Computed values

[DFT (r2SCAN)] BaPd3Au2(21-31) surface (No. 191): work function = 4.1 eV